crystal & space group & system & functional & volume [Å³/atom] \\
\hline
BAl4SbAs4 & Imm2 & P = 6 GPa & PET-OMAD-S (machine-learned potential) & 20.3 \\